Relaxed structures from a DFT study of the reaction Ga(CH3)3(g) → Ga(CH3)2* + CH3* (dissociative adsorption) at two neighbouring atoms of a step's edge (bare Si and bare Si) on otherwise H-covered Si(001)-2×1 with unrebonded SB steps

They can include metastable forms and reference structures, such as a clean host or a free molecule. Learned potentials proposed many of the starting structures, and made any amorphous part.

A slab (C3GaH107Si204, net moment 2 μB), relaxed in r2SCAN+rVV10 with the first 128 atoms held:
315
Lattice="15.3748 0 0 0 30.7495 0 0 0 27.5" pbc="T T F"
H 1.922 0.789 6
H 5.766 0.789 6
H 9.609 0.789 6
H 13.453 0.789 6
H 1.922 3.055 6
H 5.766 3.055 6
H 9.609 3.055 6
H 13.453 3.055 6
H 1.922 4.633 6
H 5.766 4.633 6
H 9.609 4.633 6
H 13.453 4.633 6
H 1.922 6.899 6
H 5.766 6.899 6
H 9.609 6.899 6
H 13.453 6.899 6
H 1.922 8.476 6
H 5.766 8.476 6
H 9.609 8.476 6
H 13.453 8.476 6
H 1.922 10.742 6
H 5.766 10.742 6
H 9.609 10.742 6
H 13.453 10.742 6
H 1.922 12.32 6
H 5.766 12.32 6
H 9.609 12.32 6
H 13.453 12.32 6
H 1.922 14.586 6
H 5.766 14.586 6
H 9.609 14.586 6
H 13.453 14.586 6
H 1.922 16.164 6
H 5.766 16.164 6
H 9.609 16.164 6
H 13.453 16.164 6
H 1.922 18.43 6
H 5.766 18.43 6
H 9.609 18.43 6
H 13.453 18.43 6
H 1.922 20.007 6
H 5.766 20.007 6
H 9.609 20.007 6
H 13.453 20.007 6
H 1.922 22.273 6
H 5.766 22.273 6
H 9.609 22.273 6
H 13.453 22.273 6
H 1.922 23.851 6
H 5.766 23.851 6
H 9.609 23.851 6
H 13.453 23.851 6
H 1.922 26.117 6
H 5.766 26.117 6
H 9.609 26.117 6
H 13.453 26.117 6
H 1.922 27.695 6
H 5.766 27.695 6
H 9.609 27.695 6
H 13.453 27.695 6
H 1.922 29.961 6
H 5.766 29.961 6
H 9.609 29.961 6
H 13.453 29.961 6
Si 1.922 1.922 6.968
Si 5.766 1.922 6.968
Si 9.609 1.922 6.968
Si 13.453 1.922 6.968
Si 1.922 5.766 6.968
Si 5.766 5.766 6.968
Si 9.609 5.766 6.968
Si 13.453 5.766 6.968
Si 1.922 9.609 6.968
Si 5.766 9.609 6.968
Si 9.609 9.609 6.968
Si 13.453 9.609 6.968
Si 1.922 13.453 6.968
Si 5.766 13.453 6.968
Si 9.609 13.453 6.968
Si 13.453 13.453 6.968
Si 1.922 17.297 6.968
Si 5.766 17.297 6.968
Si 9.609 17.297 6.968
Si 13.453 17.297 6.968
Si 1.922 21.14 6.968
Si 5.766 21.14 6.968
Si 9.609 21.14 6.968
Si 13.453 21.14 6.968
Si 1.922 24.984 6.968
Si 5.766 24.984 6.968
Si 9.609 24.984 6.968
Si 13.453 24.984 6.968
Si 1.922 28.828 6.968
Si 5.766 28.828 6.968
Si 9.609 28.828 6.968
Si 13.453 28.828 6.968
Si 0 1.922 8.327
Si 3.844 1.922 8.327
Si 7.687 1.922 8.327
Si 11.531 1.922 8.327
Si 0 5.766 8.327
Si 3.844 5.766 8.327
Si 7.687 5.766 8.327
Si 11.531 5.766 8.327
Si 0 9.609 8.327
Si 3.844 9.609 8.327
Si 7.687 9.609 8.327
Si 11.531 9.609 8.327
Si 0 13.453 8.327
Si 3.844 13.453 8.327
Si 7.687 13.453 8.327
Si 11.531 13.453 8.327
Si 0 17.297 8.327
Si 3.844 17.297 8.327
Si 7.687 17.297 8.327
Si 11.531 17.297 8.327
Si 0 21.14 8.327
Si 3.844 21.14 8.327
Si 7.687 21.14 8.327
Si 11.531 21.14 8.327
Si 0 24.984 8.327
Si 3.844 24.984 8.327
Si 7.687 24.984 8.327
Si 11.531 24.984 8.327
Si 0 28.828 8.327
Si 3.844 28.828 8.327
Si 7.687 28.828 8.327
Si 11.531 28.828 8.327
Si 0 0.002 9.624
Si 3.843 0.002 9.624
Si 7.687 0.001 9.624
Si 11.531 0.001 9.624
Si -0.001 7.686 9.624
Si 3.841 7.685 9.623
Si 7.685 7.685 9.623
Si 11.53 7.685 9.625
Si 0.002 3.843 9.744
Si 3.842 3.843 9.744
Si 7.686 3.842 9.743
Si 11.53 3.843 9.744
Si 3.863 11.514 9.715
Si 7.678 11.516 9.722
Si 11.547 11.514 9.721
Si 15.355 11.515 9.72
Si 3.865 15.375 9.679
Si 7.668 15.368 9.689
Si 11.556 15.369 9.689
Si 15.355 15.37 9.686
Si 3.877 19.218 9.682
Si 7.649 19.219 9.679
Si 11.565 19.218 9.682
Si 15.342 19.219 9.681
Si 3.863 23.066 9.686
Si 7.667 23.066 9.686
Si 11.551 23.065 9.686
Si 15.355 23.066 9.686
Si 3.86 26.923 9.714
Si 7.67 26.924 9.714
Si 11.548 26.923 9.714
Si 15.358 26.923 9.714
Si 1.922 0.021 10.932
Si 5.765 0.006 10.932
Si 9.609 0.019 10.932
Si 13.453 0.005 10.932
Si 1.921 7.667 10.931
Si 5.762 7.678 10.929
Si 9.606 7.662 10.93
Si 13.453 7.677 10.932
Si 9.604 19.222 10.947
Si 1.927 15.337 10.984
Si 9.614 15.319 10.996
Si 1.921 19.22 10.955
Si 1.922 23.11 10.995
Si 9.609 23.111 10.992
Si 5.764 3.841 11.149
Si 9.607 3.838 11.149
Si 13.454 3.839 11.147
Si 1.923 11.445 11.052
Si 9.616 11.443 11.072
Si 5.769 11.515 11.141
Si 5.764 15.389 11.096
Si 13.455 15.377 11.108
Si 5.764 19.219 11.125
Si 13.455 19.219 11.122
Si 5.765 23.052 11.099
Si 13.453 23.052 11.099
Si 5.765 26.919 11.14
Si 13.453 26.919 11.14
Si 1.922 26.994 11.052
Si 9.609 26.994 11.051
Si 1.922 3.843 11.152
Si 13.448 11.512 11.153
Si 1.935 13.396 12.317
Si 1.921 17.288 12.269
Si 9.597 17.286 12.255
Si 1.922 21.152 12.268
Si 9.608 21.152 12.266
Si 1.922 25.055 12.334
Si 9.609 25.056 12.332
Si 1.922 1.831 12.416
Si 5.765 1.825 12.411
Si 9.609 1.829 12.415
Si 13.453 1.824 12.41
Si 9.604 5.847 12.409
Si 1.921 5.855 12.414
Si 5.762 5.858 12.407
Si 13.455 5.854 12.406
Si 1.92 9.487 12.4
Si 5.763 9.497 12.403
Si 9.604 9.475 12.405
Si 13.45 9.491 12.416
Si 9.624 13.376 12.377
Si 1.922 28.949 12.399
Si 5.765 28.934 12.408
Si 9.609 28.948 12.4
Si 13.453 28.934 12.408
Si 5.763 13.48 12.494
Si 13.462 13.469 12.526
Si 5.764 17.294 12.523
Si 13.46 17.294 12.517
Si 5.764 21.144 12.521
Si 13.454 21.143 12.521
Si 5.765 24.957 12.495
Si 13.453 24.956 12.495
Si -0.001 1.21 13.628
Si 3.844 1.21 13.628
Si 7.686 1.209 13.628
Si 11.532 1.21 13.628
Si -0.001 6.472 13.627
Si 3.843 6.476 13.627
Si 7.683 6.468 13.623
Si 11.53 6.456 13.618
Si 0.003 8.883 13.628
Si 3.842 8.887 13.622
Si 7.677 8.878 13.624
Si 11.526 8.861 13.622
Si 0 29.548 13.624
Si 3.843 29.548 13.624
Si 7.687 29.547 13.624
Si 11.531 29.548 13.624
Si 7.752 13.545 13.742
Si 11.415 17.329 13.725
Si 0.101 13.477 13.765
Si 3.773 13.483 13.768
Si 11.473 13.562 13.796
Si 0.112 17.294 13.766
Si 3.732 17.299 13.762
Si 7.796 17.31 13.761
Si 0.111 21.139 13.762
Si 3.732 21.14 13.762
Si 7.798 21.149 13.759
Si 11.42 21.15 13.757
Si 0.071 24.957 13.769
Si 3.772 24.958 13.769
Si 7.758 24.963 13.767
Si 11.46 24.963 13.766
H 0.179 12.247 14.608
H 3.747 12.261 14.632
H 0.087 26.174 14.64
H 3.756 26.175 14.64
H 7.775 26.183 14.634
H 11.444 26.183 14.634
H 3.847 1.738 15.025
H 7.684 1.738 15.025
H 11.534 1.738 15.024
H 15.371 1.738 15.025
H 3.846 5.946 15.023
H 7.68 5.936 15.018
H 11.533 5.928 15.014
H 15.371 5.94 15.022
H 0.019 9.409 15.024
H 3.837 9.417 15.017
H 7.664 9.397 15.021
H 11.511 9.358 15.025
H 9.584 11.108 14.997
Si 0.722 15.384 15.002
Si 3.133 15.389 15
Si 8.398 15.404 15.011
Si 10.801 15.455 15.01
Si 0.718 19.218 14.98
Si 3.126 19.219 14.98
Si 8.406 19.232 14.978
Si 10.811 19.232 14.973
Si 0.716 23.05 14.997
Si 3.127 23.05 14.997
Si 8.404 23.058 14.996
Si 10.814 23.058 14.995
H 0.008 29.018 15.019
H 3.835 29.018 15.019
H 7.695 29.018 15.019
H 11.523 29.018 15.019
H 13.314 11.135 15.106
C 9.667 11.41 16.041
C 13.153 11.435 16.142
H 8.83 12.068 16.283
H 13.959 12.105 16.443
H 0.181 15.396 16.393
H 3.673 15.408 16.391
H 7.857 15.43 16.402
H 11.365 15.58 16.379
H 0.182 19.219 16.374
H 3.662 19.219 16.373
H 7.87 19.227 16.371
H 11.358 19.211 16.362
H 0.18 23.031 16.389
H 3.663 23.032 16.389
H 7.867 23.035 16.388
H 11.352 23.034 16.387
Ga 11.392 12.241 16.517
H 9.565 10.504 16.65
H 13.223 10.529 16.756
C 11.353 13.456 18.067
H 10.442 14.052 18.133
H 12.216 14.12 18.111
H 11.389 12.815 18.956

A slab (C3GaH107Si204, net moment 2 μB), relaxed in r2SCAN+rVV10 with the first 128 atoms held:
315
Lattice="15.3748 0 0 0 30.7495 0 0 0 27.5" pbc="T T F"
H 1.922 0.789 6
H 5.766 0.789 6
H 9.609 0.789 6
H 13.453 0.789 6
H 1.922 3.055 6
H 5.766 3.055 6
H 9.609 3.055 6
H 13.453 3.055 6
H 1.922 4.633 6
H 5.766 4.633 6
H 9.609 4.633 6
H 13.453 4.633 6
H 1.922 6.899 6
H 5.766 6.899 6
H 9.609 6.899 6
H 13.453 6.899 6
H 1.922 8.476 6
H 5.766 8.476 6
H 9.609 8.476 6
H 13.453 8.476 6
H 1.922 10.742 6
H 5.766 10.742 6
H 9.609 10.742 6
H 13.453 10.742 6
H 1.922 12.32 6
H 5.766 12.32 6
H 9.609 12.32 6
H 13.453 12.32 6
H 1.922 14.586 6
H 5.766 14.586 6
H 9.609 14.586 6
H 13.453 14.586 6
H 1.922 16.164 6
H 5.766 16.164 6
H 9.609 16.164 6
H 13.453 16.164 6
H 1.922 18.43 6
H 5.766 18.43 6
H 9.609 18.43 6
H 13.453 18.43 6
H 1.922 20.007 6
H 5.766 20.007 6
H 9.609 20.007 6
H 13.453 20.007 6
H 1.922 22.273 6
H 5.766 22.273 6
H 9.609 22.273 6
H 13.453 22.273 6
H 1.922 23.851 6
H 5.766 23.851 6
H 9.609 23.851 6
H 13.453 23.851 6
H 1.922 26.117 6
H 5.766 26.117 6
H 9.609 26.117 6
H 13.453 26.117 6
H 1.922 27.695 6
H 5.766 27.695 6
H 9.609 27.695 6
H 13.453 27.695 6
H 1.922 29.961 6
H 5.766 29.961 6
H 9.609 29.961 6
H 13.453 29.961 6
Si 1.922 1.922 6.968
Si 5.766 1.922 6.968
Si 9.609 1.922 6.968
Si 13.453 1.922 6.968
Si 1.922 5.766 6.968
Si 5.766 5.766 6.968
Si 9.609 5.766 6.968
Si 13.453 5.766 6.968
Si 1.922 9.609 6.968
Si 5.766 9.609 6.968
Si 9.609 9.609 6.968
Si 13.453 9.609 6.968
Si 1.922 13.453 6.968
Si 5.766 13.453 6.968
Si 9.609 13.453 6.968
Si 13.453 13.453 6.968
Si 1.922 17.297 6.968
Si 5.766 17.297 6.968
Si 9.609 17.297 6.968
Si 13.453 17.297 6.968
Si 1.922 21.14 6.968
Si 5.766 21.14 6.968
Si 9.609 21.14 6.968
Si 13.453 21.14 6.968
Si 1.922 24.984 6.968
Si 5.766 24.984 6.968
Si 9.609 24.984 6.968
Si 13.453 24.984 6.968
Si 1.922 28.828 6.968
Si 5.766 28.828 6.968
Si 9.609 28.828 6.968
Si 13.453 28.828 6.968
Si 0 1.922 8.327
Si 3.844 1.922 8.327
Si 7.687 1.922 8.327
Si 11.531 1.922 8.327
Si 0 5.766 8.327
Si 3.844 5.766 8.327
Si 7.687 5.766 8.327
Si 11.531 5.766 8.327
Si 0 9.609 8.327
Si 3.844 9.609 8.327
Si 7.687 9.609 8.327
Si 11.531 9.609 8.327
Si 0 13.453 8.327
Si 3.844 13.453 8.327
Si 7.687 13.453 8.327
Si 11.531 13.453 8.327
Si 0 17.297 8.327
Si 3.844 17.297 8.327
Si 7.687 17.297 8.327
Si 11.531 17.297 8.327
Si 0 21.14 8.327
Si 3.844 21.14 8.327
Si 7.687 21.14 8.327
Si 11.531 21.14 8.327
Si 0 24.984 8.327
Si 3.844 24.984 8.327
Si 7.687 24.984 8.327
Si 11.531 24.984 8.327
Si 0 28.828 8.327
Si 3.844 28.828 8.327
Si 7.687 28.828 8.327
Si 11.531 28.828 8.327
Si 0 0.002 9.624
Si 3.844 0.002 9.624
Si 7.687 0.002 9.624
Si 11.531 0.002 9.624
Si 0 7.686 9.624
Si 3.841 7.685 9.623
Si 7.687 7.685 9.624
Si 11.53 7.686 9.625
Si 0.001 3.843 9.744
Si 3.842 3.843 9.745
Si 7.687 3.843 9.744
Si 11.53 3.843 9.745
Si 3.862 11.514 9.715
Si 7.675 11.515 9.719
Si 11.546 11.514 9.718
Si 15.357 11.515 9.717
Si 3.864 15.374 9.681
Si 7.664 15.369 9.687
Si 11.556 15.369 9.688
Si 15.356 15.371 9.685
Si 3.877 19.218 9.683
Si 7.65 19.219 9.681
Si 11.565 19.217 9.683
Si 15.342 19.219 9.681
Si 3.863 23.065 9.686
Si 7.667 23.065 9.686
Si 11.551 23.065 9.686
Si 15.355 23.065 9.686
Si 3.861 26.923 9.714
Si 7.67 26.923 9.714
Si 11.548 26.923 9.714
Si 15.358 26.923 9.714
Si 1.922 0.021 10.932
Si 5.765 0.006 10.932
Si 9.609 0.02 10.932
Si 13.453 0.005 10.932
Si 1.921 7.668 10.933
Si 5.763 7.678 10.929
Si 9.608 7.665 10.934
Si 13.454 7.678 10.931
Si 1.926 15.335 10.987
Si 9.61 15.324 10.99
Si 1.922 19.219 10.955
Si 9.605 19.22 10.95
Si 1.922 23.11 10.995
Si 9.609 23.11 10.993
Si 5.764 3.842 11.149
Si 13.454 3.841 11.149
Si 1.923 11.444 11.052
Si 9.612 11.44 11.065
Si 5.768 11.515 11.14
Si 13.45 11.513 11.146
Si 5.763 15.387 11.098
Si 13.456 15.379 11.105
Si 5.765 19.217 11.127
Si 13.455 19.218 11.123
Si 5.765 23.051 11.1
Si 13.453 23.051 11.099
Si 5.765 26.919 11.14
Si 13.453 26.919 11.14
Si 1.922 26.994 11.052
Si 9.609 26.994 11.051
Si 1.922 3.844 11.153
Si 9.608 3.841 11.151
Si 1.931 13.393 12.32
Si 1.922 17.287 12.269
Si 9.6 17.284 12.259
Si 1.922 21.151 12.268
Si 9.608 21.152 12.267
Si 1.922 25.055 12.335
Si 9.609 25.055 12.333
Si 1.922 1.831 12.416
Si 5.765 1.825 12.411
Si 9.609 1.83 12.416
Si 13.453 1.824 12.411
Si 1.921 5.857 12.416
Si 5.763 5.859 12.408
Si 9.607 5.851 12.413
Si 13.455 5.858 12.408
Si 1.921 9.489 12.401
Si 5.763 9.497 12.402
Si 9.606 9.48 12.409
Si 13.453 9.496 12.41
Si 9.612 13.378 12.357
Si 1.922 28.949 12.399
Si 5.765 28.934 12.408
Si 9.609 28.949 12.399
Si 13.453 28.934 12.408
Si 5.762 13.478 12.497
Si 13.463 13.468 12.516
Si 5.765 17.292 12.525
Si 13.459 17.292 12.518
Si 5.765 21.143 12.522
Si 13.454 21.142 12.521
Si 5.765 24.956 12.496
Si 13.453 24.956 12.495
Si -0.001 1.21 13.629
Si 3.844 1.21 13.628
Si 7.686 1.21 13.628
Si 11.532 1.21 13.628
Si -0.001 6.476 13.629
Si 3.844 6.477 13.627
Si 7.683 6.471 13.625
Si 11.532 6.465 13.622
Si 0 8.888 13.628
Si 3.843 8.888 13.623
Si 7.677 8.881 13.625
Si 11.533 8.872 13.624
Si 0.001 29.548 13.624
Si 3.843 29.548 13.624
Si 7.688 29.548 13.624
Si 11.531 29.548 13.624
Si 7.754 13.54 13.742
Si 11.417 17.321 13.733
Si 0.095 13.471 13.767
Si 3.771 13.481 13.769
Si 11.463 13.559 13.759
Si 0.112 17.292 13.766
Si 3.732 17.297 13.763
Si 7.798 17.305 13.764
Si 0.111 21.137 13.762
Si 3.732 21.139 13.762
Si 7.798 21.147 13.76
Si 11.421 21.148 13.758
Si 0.071 24.956 13.769
Si 3.773 24.957 13.769
Si 7.758 24.961 13.767
Si 11.46 24.962 13.767
H 0.157 12.241 14.613
H 3.746 12.26 14.634
H 0.087 26.172 14.641
H 3.756 26.174 14.64
H 7.775 26.181 14.636
H 11.444 26.181 14.635
H 3.847 1.738 15.025
H 7.684 1.738 15.025
H 11.534 1.738 15.025
H 15.371 1.738 15.025
H 3.847 5.948 15.024
H 7.68 5.94 15.021
H 11.535 5.938 15.02
H 15.37 5.946 15.025
H 0.006 9.419 15.022
H 3.84 9.418 15.018
H 7.661 9.402 15.021
H 11.539 9.38 15.024
H 9.654 11.133 15.046
Si 0.719 15.38 15.001
Si 3.13 15.386 15
Si 8.405 15.397 15.014
Si 10.81 15.434 15.004
Si 0.718 19.216 14.98
Si 3.125 19.218 14.98
Si 8.407 19.229 14.979
Si 10.812 19.228 14.975
Si 0.716 23.048 14.996
Si 3.127 23.049 14.997
Si 8.404 23.056 14.996
Si 10.815 23.056 14.996
H 0.008 29.018 15.019
H 3.836 29.018 15.019
H 7.695 29.018 15.019
H 11.523 29.018 15.019
H 13.202 11.243 15.435
C 9.625 11.357 16.112
H 8.71 11.912 16.329
C 13.07 11.773 16.379
H 13.738 12.637 16.395
H 0.178 15.394 16.392
H 3.669 15.405 16.392
H 7.864 15.422 16.405
H 11.39 15.523 16.372
H 0.181 19.218 16.374
H 3.662 19.219 16.374
H 7.871 19.226 16.373
H 11.358 19.212 16.364
H 0.18 23.03 16.389
H 3.663 23.031 16.389
H 7.867 23.034 16.389
H 11.352 23.033 16.388
H 9.568 10.399 16.641
Ga 11.218 12.316 16.758
H 13.394 11.104 17.184
H 10.031 14.174 18.113
C 10.922 13.56 18.253
H 11.773 14.213 18.448
H 10.755 12.953 19.15

A slab (C3GaH107Si204, net moment 2 μB), relaxed in r2SCAN+rVV10 with the first 128 atoms held:
315
Lattice="15.3748 0 0 0 30.7495 0 0 0 27.5" pbc="T T F"
H 1.922 0.789 6
H 5.766 0.789 6
H 9.609 0.789 6
H 13.453 0.789 6
H 1.922 3.055 6
H 5.766 3.055 6
H 9.609 3.055 6
H 13.453 3.055 6
H 1.922 4.633 6
H 5.766 4.633 6
H 9.609 4.633 6
H 13.453 4.633 6
H 1.922 6.899 6
H 5.766 6.899 6
H 9.609 6.899 6
H 13.453 6.899 6
H 1.922 8.476 6
H 5.766 8.476 6
H 9.609 8.476 6
H 13.453 8.476 6
H 1.922 10.742 6
H 5.766 10.742 6
H 9.609 10.742 6
H 13.453 10.742 6
H 1.922 12.32 6
H 5.766 12.32 6
H 9.609 12.32 6
H 13.453 12.32 6
H 1.922 14.586 6
H 5.766 14.586 6
H 9.609 14.586 6
H 13.453 14.586 6
H 1.922 16.164 6
H 5.766 16.164 6
H 9.609 16.164 6
H 13.453 16.164 6
H 1.922 18.43 6
H 5.766 18.43 6
H 9.609 18.43 6
H 13.453 18.43 6
H 1.922 20.007 6
H 5.766 20.007 6
H 9.609 20.007 6
H 13.453 20.007 6
H 1.922 22.273 6
H 5.766 22.273 6
H 9.609 22.273 6
H 13.453 22.273 6
H 1.922 23.851 6
H 5.766 23.851 6
H 9.609 23.851 6
H 13.453 23.851 6
H 1.922 26.117 6
H 5.766 26.117 6
H 9.609 26.117 6
H 13.453 26.117 6
H 1.922 27.695 6
H 5.766 27.695 6
H 9.609 27.695 6
H 13.453 27.695 6
H 1.922 29.961 6
H 5.766 29.961 6
H 9.609 29.961 6
H 13.453 29.961 6
Si 1.922 1.922 6.968
Si 5.766 1.922 6.968
Si 9.609 1.922 6.968
Si 13.453 1.922 6.968
Si 1.922 5.766 6.968
Si 5.766 5.766 6.968
Si 9.609 5.766 6.968
Si 13.453 5.766 6.968
Si 1.922 9.609 6.968
Si 5.766 9.609 6.968
Si 9.609 9.609 6.968
Si 13.453 9.609 6.968
Si 1.922 13.453 6.968
Si 5.766 13.453 6.968
Si 9.609 13.453 6.968
Si 13.453 13.453 6.968
Si 1.922 17.297 6.968
Si 5.766 17.297 6.968
Si 9.609 17.297 6.968
Si 13.453 17.297 6.968
Si 1.922 21.14 6.968
Si 5.766 21.14 6.968
Si 9.609 21.14 6.968
Si 13.453 21.14 6.968
Si 1.922 24.984 6.968
Si 5.766 24.984 6.968
Si 9.609 24.984 6.968
Si 13.453 24.984 6.968
Si 1.922 28.828 6.968
Si 5.766 28.828 6.968
Si 9.609 28.828 6.968
Si 13.453 28.828 6.968
Si 0 1.922 8.327
Si 3.844 1.922 8.327
Si 7.687 1.922 8.327
Si 11.531 1.922 8.327
Si 0 5.766 8.327
Si 3.844 5.766 8.327
Si 7.687 5.766 8.327
Si 11.531 5.766 8.327
Si 0 9.609 8.327
Si 3.844 9.609 8.327
Si 7.687 9.609 8.327
Si 11.531 9.609 8.327
Si 0 13.453 8.327
Si 3.844 13.453 8.327
Si 7.687 13.453 8.327
Si 11.531 13.453 8.327
Si 0 17.297 8.327
Si 3.844 17.297 8.327
Si 7.687 17.297 8.327
Si 11.531 17.297 8.327
Si 0 21.14 8.327
Si 3.844 21.14 8.327
Si 7.687 21.14 8.327
Si 11.531 21.14 8.327
Si 0 24.984 8.327
Si 3.844 24.984 8.327
Si 7.687 24.984 8.327
Si 11.531 24.984 8.327
Si 0 28.828 8.327
Si 3.844 28.828 8.327
Si 7.687 28.828 8.327
Si 11.531 28.828 8.327
Si 0 0.002 9.624
Si 3.844 0.002 9.624
Si 7.688 0.001 9.624
Si 11.531 0.001 9.624
Si 0.003 7.685 9.623
Si 3.844 7.686 9.624
Si 7.689 7.686 9.625
Si 11.533 7.685 9.623
Si 0.002 3.843 9.744
Si 3.842 3.843 9.744
Si 7.688 3.843 9.744
Si 11.532 3.842 9.743
Si 3.864 11.515 9.72
Si 7.672 11.514 9.721
Si 11.541 11.516 9.721
Si 15.356 11.514 9.715
Si 3.863 15.371 9.686
Si 7.662 15.369 9.689
Si 11.55 15.368 9.688
Si 15.353 15.374 9.68
Si 3.877 19.219 9.681
Si 7.654 19.218 9.682
Si 11.569 19.219 9.68
Si 15.342 19.218 9.683
Si 3.863 23.066 9.686
Si 7.667 23.066 9.686
Si 11.552 23.066 9.686
Si 15.355 23.066 9.686
Si 3.861 26.924 9.714
Si 7.67 26.924 9.714
Si 11.549 26.924 9.714
Si 15.358 26.923 9.714
Si 1.922 0.021 10.932
Si 5.766 0.005 10.932
Si 9.609 0.019 10.932
Si 13.453 0.006 10.932
Si 1.923 7.667 10.932
Si 5.766 7.678 10.932
Si 9.612 7.663 10.931
Si 13.456 7.678 10.928
Si 9.614 19.221 10.949
Si 1.917 15.336 10.985
Si 9.605 15.32 10.995
Si 1.922 19.219 10.955
Si 1.922 23.11 10.995
Si 9.61 23.111 10.992
Si 5.764 3.839 11.147
Si 9.611 3.838 11.149
Si 13.455 3.841 11.149
Si 1.921 11.445 11.053
Si 9.604 11.443 11.072
Si 13.45 11.516 11.141
Si 5.763 15.377 11.107
Si 13.454 15.387 11.098
Si 5.764 19.219 11.122
Si 13.454 19.218 11.126
Si 5.765 23.052 11.099
Si 13.454 23.052 11.099
Si 5.765 26.919 11.14
Si 13.454 26.919 11.14
Si 1.922 26.994 11.052
Si 9.609 26.995 11.051
Si 1.922 3.843 11.152
Si 5.77 11.513 11.152
Si 1.911 13.395 12.32
Si 1.923 17.287 12.269
Si 9.62 17.285 12.257
Si 1.922 21.151 12.268
Si 9.611 21.152 12.266
Si 1.922 25.055 12.334
Si 9.61 25.056 12.332
Si 1.922 1.831 12.416
Si 5.765 1.824 12.41
Si 9.61 1.829 12.415
Si 13.453 1.824 12.411
Si 9.614 5.848 12.409
Si 1.922 5.856 12.414
Si 5.763 5.855 12.406
Si 13.457 5.858 12.407
Si 1.924 9.488 12.4
Si 5.768 9.493 12.416
Si 9.614 9.477 12.407
Si 13.456 9.497 12.402
Si 9.596 13.378 12.373
Si 1.922 28.949 12.399
Si 5.766 28.934 12.408
Si 9.609 28.948 12.399
Si 13.453 28.934 12.408
Si 5.758 13.471 12.523
Si 13.454 13.479 12.498
Si 5.76 17.293 12.518
Si 13.454 17.294 12.523
Si 5.765 21.143 12.521
Si 13.454 21.144 12.521
Si 5.765 24.956 12.495
Si 13.454 24.957 12.495
Si 0 1.21 13.628
Si 3.845 1.21 13.628
Si 7.687 1.21 13.628
Si 11.532 1.209 13.628
Si 0.001 6.476 13.627
Si 3.845 6.473 13.627
Si 7.689 6.456 13.618
Si 11.536 6.469 13.623
Si 0.002 8.888 13.622
Si 3.841 8.884 13.628
Si 7.692 8.862 13.623
Si 11.542 8.879 13.624
Si 0.001 29.548 13.624
Si 3.843 29.548 13.624
Si 7.688 29.548 13.624
Si 11.531 29.547 13.624
Si 11.464 13.544 13.745
Si 7.803 17.328 13.73
Si 0.071 13.482 13.768
Si 3.746 13.476 13.766
Si 7.748 13.56 13.79
Si 0.112 17.298 13.762
Si 3.732 17.293 13.766
Si 11.422 17.308 13.762
Si 0.111 21.14 13.762
Si 3.733 21.138 13.762
Si 11.421 21.149 13.759
Si 7.798 21.152 13.757
Si 0.072 24.957 13.769
Si 3.773 24.957 13.769
Si 7.759 24.964 13.766
Si 11.461 24.963 13.767
H 3.674 12.247 14.611
H 0.097 12.261 14.633
H 0.088 26.174 14.64
H 3.757 26.173 14.641
H 7.775 26.185 14.633
H 11.444 26.183 14.634
H 3.848 1.738 15.025
H 7.684 1.738 15.024
H 11.534 1.738 15.025
H 15.371 1.738 15.025
H 3.847 5.94 15.022
H 7.686 5.929 15.015
H 11.538 5.939 15.019
H 15.372 5.947 15.023
H 0.006 9.417 15.017
H 3.826 9.41 15.024
H 7.7 9.356 15.026
H 11.558 9.398 15.02
H 9.618 11.11 15.015
Si 0.712 15.388 15
Si 3.123 15.383 15.002
Si 8.413 15.45 15.011
Si 10.817 15.403 15.016
Si 0.718 19.219 14.98
Si 3.126 19.217 14.98
Si 8.407 19.234 14.973
Si 10.812 19.231 14.978
Si 3.128 23.049 14.996
Si 0.717 23.05 14.996
Si 8.404 23.06 14.995
Si 10.815 23.058 14.995
H 0.008 29.018 15.019
H 3.836 29.018 15.019
H 7.695 29.018 15.019
H 11.524 29.018 15.019
H 5.922 11.13 15.183
C 9.551 11.365 16.072
C 6.073 11.446 16.215
H 10.405 11.995 16.334
H 0.171 15.408 16.391
H 3.664 15.397 16.393
H 11.361 15.431 16.405
H 7.847 15.564 16.381
H 0.181 19.219 16.373
H 3.662 19.219 16.373
H 7.86 19.215 16.362
H 11.348 19.228 16.371
H 0.181 23.031 16.389
H 3.664 23.031 16.389
H 7.866 23.035 16.387
H 11.351 23.036 16.388
H 5.28 12.144 16.488
H 9.641 10.429 16.636
Ga 7.849 12.215 16.592
H 5.965 10.556 16.846
C 7.936 13.456 18.118
H 8.847 14.055 18.138
H 7.073 14.12 18.178
H 7.934 12.835 19.022
